r²SCAN+rVV10 predicts that Ba₂S₃ [I4₁md, #109] has an electron band mass of 0.78 mₑ. DFT-r2SCAN gives Zr₅C₄ [P1̄, #2] an enthalpy of formation of -0.96 eV per atom. DFT-r2SCAN predicts that BeGeSb2 [I-42d] has an elastic shear modulus of 41 GPa and a tensile modulus of 100 GPa. DFT-r2SCAN predicts that the (101) face of TaPd₁₂In₃ [I4/mmm, #139] has an E_vac − EF of 4.43 eV. DFT-r2SCAN gives the (010) face of PdGe₂ [Pnnm, #58] an E_vac − EF of 4.52 eV. DFT-r2SCAN predicts that the (110) face of Ho₃Co₄Ga₄ [Immm, #71] has an E_vac − EF of 3.49 eV. DFT-HSE06 gives AgCdInS₃ [Pna2₁, #33] a calculated direct band gap of 1.73 eV and a calculated electronic band gap Eg with SOC included of 1.72 eV. DFT-r2SCAN gives Zr₂BeAs [P2₁/m, #11] an elastic shear modulus of 95 GPa and a tensile modulus of 233 GPa. the study of doping limits (r²SCAN, against HSE06's band edges) predicts that Bi₄Ti₃O₁₂ [Cc, #9] has an n-type dopability limit below the conduction-band minimum (CBM) of 1.08 eV and a Fermi-level limit for hole doping, measured upward from the top of the valence band of 1.06 eV. DFT-r2SCAN predicts that the (100) surface of ZrCu4Ag [F-43m] has a surface energy of 1.76 J/m2. DD-r²SCANH with spin-orbit coupling predicts that CdAlSbTe [R3m, #160] has a calculated Eg of 1.70 eV. HSE06, as a correction to r²SCAN+rVV10 gives the (100) face of BaPbI₄ [C2/m, #12] a HSE06 ionization potential of 6.79 eV and a HSE06 electron affinity of the most stable surface of 3.51 eV.